## gas-phase dissociation AlMeEt → AlEt + CH3
PBE0-D3(BJ)//ωB97X-D3(BJ) results
remark: not checked against measurements
bond strength (BDE, 0 K): 2.02 eV